Computed values

Q: What does PET-OMat-S (machine-learned potential) give for a neutral platinum-on-tungsten antisite in IrPtW₂ [P4/mmm] (36-atom supercell, elemental reference states)?
A: The defect formation enthalpy ΔHf is 0.23 eV.

Task: estimate the rev-vdW-DF2 result for a neutral calcium interstitial in Ba₅Ca [P4/mmm] (supercell size: 24 atoms, chemical potential limit: Ca-rich).
Answer: defect formation enthalpy ΔHf 1.44 eV

Task: estimate the MS0 result for a neutral Y-on-Mg antisite (site 1 of 2) in Mg2Y3 [P4/mmm] (40-atom cell, Y-rich) (remark: doubtful: it includes the strain energy of another functional's geometry).
Answer: defect formation enthalpy ΔHf 0.76 eV

Task: estimate the vdW-DF2 result for a neutral magnesium interstitial in AuMg₃N [Pm3̄m] (40-atom supercell, elemental reference states) (remark: doubtful).
Answer: defect formation enthalpy ΔHf 2.70 eV

Q: What does MACE-MPA-0 (machine-learned potential) give for neutral interstitial hydrogen in CHf₂Rh₆ [Fm3̄m] (36-atom supercell, elemental reference states)?
A: The defect formation enthalpy ΔHf is 0.28 eV.

Q: What does optPBE-vdW give for a neutral aluminum-on-nickel antisite in Al₅CoNi₂Ru₂ [P4/mmm] (40-atom supercell, elemental reference states) (remark: doubtful: it includes the strain energy of another functional's geometry)?
A: The defect formation enthalpy ΔHf is 1.71 eV.

Q: What does PET-OMat-S (machine-learned potential) give for neutral interstitial boron in Pd₁₂VY₃ [P4/mmm] (32-atom supercell, elemental reference states)?
A: The defect formation enthalpy ΔHf is -0.98 eV.

Q: What does HSE06 give for a neutral Pt vacancy (11-fold site) in Pt5PbSi [P4/mmm] (28-atom cell, from the pure elements) (remark: doubtful: it includes the strain energy of another functional's geometry)?
A: The defect formation enthalpy ΔHf is 1.47 eV.